PBEsol predicts that monoclinic hafnium platinum germanide (Hf₂PtGe) (P2₁/m) has a density of states within about 0.2 eV of the Fermi level of 0.646 states/eV per atom.
MACE-MPA-0 (machine-learned potential) gives hexagonal titanium zirconium bismuth phosphide (Ti₃ZrBi₂P₂) (P6̄m2) (at p = 2.5 GPa) a volume of 19.2 Å³/atom.
r2SCAN+D3(BJ) predicts that Sn3SSe3Te2 (P3m1) has a volume of 27.7 Å³/atom.
MVS gives rhombohedral osmium bismuth oxide (OsBi₆O₁₂) (R3̄) a density of states within about 0.4 eV of the Fermi level of 0.292 states/eV per atom.
PBEsol gives hexagonal Nb₄B₂PtSe (P6̄m2) a volume of 14.6 Å³/atom.
HSE06@PBE predicts that hexagonal yttrium gold oxide (YAuO₂) (P6₃/mmc) (+3% strain applied along the [112̄0] axis) has a calculated smallest direct gap of 3.401 eV.
r2SCAN gives tetragonal CuCdGe₂As₄ (I4̄) ((001) biaxial strain, ε = -1.2%) a calculated band gap of 0.00 eV.
HSE06 predicts that tetragonal intermetallic ZrPd₅In (P4/mmm) has an elastic constant C33 of 179.5 GPa, an elastic constant C44 of 79.10 GPa, a Poisson's ratio (Hill average) of 0.318, a longitudinal speed of sound in a polycrystal of 4.668 km/s, a transverse speed of sound in a polycrystal of 2.410 km/s and an elastic Debye temperature of 310.5 K.
vdW-DF predicts that hexagonal GeSnSeTe (P6₃mc) (remark: doubtful: it includes the strain energy of another functional's geometry) has an energy of formation of -0.14 eV/atom.
HSE06 predicts that monoclinic niobium tungsten rhenium sulfide (Nb₂WReS₈) (Pm) has a calculated band gap of 0.00 eV.
r2SCAN predicts that hexagonal intermetallic Sr₂PdGa₃ (P6̄m2) has a density of states within about 0.2 eV of the Fermi level of 0.638 states/eV per atom.
PET-OMat-S (machine-learned potential) predicts that tetragonal CdPb₄S₃Se₂ (I4/mmm) has a volume of 27.4 Å³/atom.
r2SCAN gives Co3PtCu4 (P2/m) (-0.8% biaxial strain in the (001) plane) a longest distance from Pt to its first shell of neighbours of 2.620 Å and a strain normal to the (001) plane of 1.313 %.
PET-OMat-S (machine-learned potential) gives monoclinic intermetallic Au₂CuSn₄ (C2/m) ((010) biaxial strain, ε = +4.5%) a volume of 24.1 Å³/atom.
PET-OMat-S (machine-learned potential) predicts that trigonal intermetallic TiNbNi₂Cu₂ (P3̄m1) has a shear modulus (Hill average) of 58.15 GPa, a Young's modulus (Hill average) of 155.9 GPa, an elastic constant C11 of 274.6 GPa, an elastic constant C12 of 145.0 GPa, an elastic constant C13 of 82.86 GPa and an elastic constant C33 of 300.6 GPa.
r2SCAN gives monoclinic palladium platinum copper oxide (PdPtCu₂O₄) (P2/m) (-3% strain applied along the [001] axis) (remark: doubtful) a reflectance at 589 nm of 67.83 %, a refractive index at 589 nm of 1.270 and an extinction coefficient at 589 nm of 3.263.